{"formula": "CH3CHCH2 adspecies on the Si termination of Mo5Si3(110)", "xc": "rev-vdW-DF2", "change in zero-point vibrational energy (ZPVE) upon adsorption [eV]": 0.06, "net atoms-in-molecules (AIM) charge of the adsorbate [e]": -1.15, "ΔΦ_ads at an area of 1.01 nm² per adsorbate [eV]": -0.48, "highest harmonic wavenumber of the adsorbate [1/cm]": 2998}
{"formula": "CH3CCH adsorbed on η2-CuAl(001) terminated by Al and Cu (axes b < c < a)", "xc": "rev-vdW-DF2", "change in zero-point vibrational energy (ZPVE) upon adsorption [eV]": 0.05, "net atoms-in-molecules (AIM) charge of the adsorbate [e]": -1.38, "ΔΦ_ads at an area of 1.23 nm² per adsorbate [eV]": 0.16, "highest harmonic wavenumber of the adsorbate [1/cm]": 2971}
{"formula": "Al(N(CH3)2)2(iPr-amd) adsorbed on Al/Cu-terminated θ-CuAl2(101)", "case": "iPr-amd: N,N'-diisopropylacetamidinate", "xc": "rev-vdW-DF2", "change in zero-point vibrational energy (ZPVE) upon adsorption [eV]": 0.1, "net atoms-in-molecules (AIM) charge of the adsorbate [e]": -0.38, "ΔΦ_ads at an area of 1.88 nm² per adsorbate [eV]": -1.36, "highest harmonic wavenumber of the adsorbate [1/cm]": 3088}
{"formula": "Al(Me-amd)(CH3)2 adsorbed on Al-terminated Ni2Al3(10-11)", "case": "Me-amd: N,N'-dimethylacetamidinate", "xc": "rev-vdW-DF2", "change in zero-point vibrational energy (ZPVE) upon adsorption [eV]": 0.03, "net atoms-in-molecules (AIM) charge of the adsorbate [e]": -1.68, "ΔΦ_ads at an area of 1.21 nm² per adsorbate [eV]": -0.13, "highest harmonic wavenumber of the adsorbate [1/cm]": 3007}
{"formula": "CH3NCH2 adspecies on the Al termination of NiAl(100)", "xc": "rev-vdW-DF2", "change in zero-point vibrational energy (ZPVE) upon adsorption [eV]": 0.04, "net atoms-in-molecules (AIM) charge of the adsorbate [e]": -1.59, "ΔΦ_ads at an area of 1.0 nm² per adsorbate [eV]": -0.40, "highest harmonic wavenumber of the adsorbate [1/cm]": 2972}